First-principles data

1. In₅As₂Sb₃ (space group R3̄m): r2SCAN DOS near EF (about ±0.2 eV) 0.527 states/eV per atom
2. IrNi₂Sb₆ (space group P3̄1m): PBEsol DOS near EF (about ±0.2 eV) 0.311 states/eV per atom
3. potassium metaniobate (KNbO₃) (space group Fd3̄m): HSE06 calculated width of the largest electronic gap close to EF 4.570 eV, calculated E_gap (HOMO-LUMO) 4.570 eV
4. kotulskite (PdTe) (space group P63/mmc), (10-10) surface, 3.6 Å film: PBEsol work function 4.7 eV
5. Ti₅Pd₆Al (space group Immm): EAM (force field) (remark: doubtful: it relaxed to a cell whose proportions differ from the given one's by over 8%) B0 114 GPa
6. digallium tetraiodide (GaI₂) (space group C2), (1 0 0) surface, t_film = 8.2 Å: HSE12s calculated minimum direct band gap 3.525 eV
7. ZrSeTe, point defect Te_Se⁰ in a sheet, cell size N_atoms = 48: LDA work function 5.2 eV
8. Ti₂ZrMoC₄ (space group R3m), point defect Sc_Zr, 1-in-4 replacement: AM05 (remark: doubtful: it includes the strain energy of another functional's geometry) ΔE_sub 0.3 eV
9. LaH2I (space group P-3m1), sheet, 1 layer: HSE06+D3 electron effective mass m* 1.03 mₑ
10. Sr4Mg3Ag (space group P4/mmm), (110) surface, 5.7 Å film: r2SCAN+rVV10 surface formation energy 0.6 J m-2
11. TiNb₃C₂N₂ (space group R3m), point defect Hᵢ⁰, cell size N_atoms = 32: HSE12 DOS near EF (about ±0.4 eV) 0.211 states/eV per atom
12. BeCdSe2 (space group Pmn21), (100) surface, 7.8 Å film: HISS (remark: doubtful: it includes the strain energy of another functional's geometry) surface formation energy 0.3 J m-2